First-principles data

r2SCAN with HSE06 band edges predicts that an O self-interstitial in Ba$_3$P$_6$O$_6$N$_8$ (No. 147) has a zero phonon line (electron capture at charge -1) of 4.23 eV, a relaxation energy (electron capture at charge -1) of 1.17 eV, a mean phonon energy (electron capture at charge -1) of 85 meV, a lower bound on the Huang Rhys factor (electron capture at charge -1) of 13.7, a classical barrier to nonradiative capture (electron capture at charge -1) of 2.00 eV and an emission peak if radiative (electron capture at charge -1) of 3.06 eV.

r2SCAN+rVV10 with HSE06 band edges gives a N vacancy defect in C$_9$H$_7$NO$_4$Zn (No. 15) a zero phonon line (hole capture at charge -1) of 3.10 eV, a relaxation energy (hole capture at charge -1) of 0.59 eV, a mean phonon energy (hole capture at charge -1) of 125 meV, a classical barrier to nonradiative capture (hole capture at charge -1) of 2.68 eV, an emission peak if radiative (hole capture at charge -1) of 2.51 eV and an emission width at 300 K (hole capture at charge -1) of 0.64 eV.